Within LDA on r2SCAN+rVV10 geometries, Mg_Ga–O_N pair at the 180° (10-10) domain wall in wurtzite GaN (zigzag polarity-inversion boundary IDB*, defect charge 0, crystal coordinates (0.333, 0.667, 0) and (0.333, 0.667, -0.5) on the nonpolar parent's axes, one defect per 99 Å² of interface) (remark: not checked against measurements) is found to have a defect–domain-wall binding energy (positive = attractive) of -0.031 eV and an abs(ΔE) between the two domains of 0.470 eV. Within hybrid DFT (HSE06), chromium in an interstitial position in wurtzite gallium nitride (No. 186) (remark: a lower state may be missing; this method missed its lab check on levels) is found to have an emission linewidth at room temperature for electron capture by the +3 charge state of 0.59 eV. The reaction Hf(NMe2)4 → C8H23HfN4* + H* (by C-H scission; Hf(NMe2)4 = tetrakis(dimethylamido)hafnium) at a full inhibitor layer of (diethylamino)trimethylsilane (bound by SiMe3(NEt2) → SiC7H18N* + ½ H2; 2.0 per nm²), less one molecule per cell, on bare W(110) (1.48 nm² cell, gas at 10 Pa) was studied in transition-state theory on rev-vdW-DF2//r2SCAN+rVV10 (remark: not checked against measurements; an unconfirmed saddle; with estimated vibrations), where its Arrhenius Ea of the reaction from the adsorbed state at 250 °C equals 0.18 eV, its log k (base 10, k in s⁻¹) for the surface reaction from the adsorbed state at 250 °C equals 11.4, its log10 of the back-reaction rate constant in s⁻¹ at 250 °C equals 2.7 and its decadic logarithm of the reaction probability per incident molecule at 250 °C equals 0.0. Be/Si co-substituted wurtzite AlN with cation-site fractions of 12.5% Be and 12.5% Si (zero pressure, single Al36Be6Si6N48 SQS realization, uniform (no nucleation or domain walls) switching through the layered hexagonal structure) was studied in r2SCAN+rVV10 (remark: not checked against measurements), where its switching barrier Eb equals 270.3 meV per formula unit, its E_reversed − E_initial (dopants fixed in place) equals -0.1 meV per formula unit and its spontaneous polarization Ps (half the switched charge along c) equals 140.0 μC/cm².